cubic SnTiBa$_2$O$_6$ in Fm$\bar{3}$m by PBE -> formation energy per atom -2.67 eV per atom
Sc4InGaN6 in C2/m by PET-MAD-S 1.6 (machine-learned potential) -> formation energy per atom -1.47 eV per atom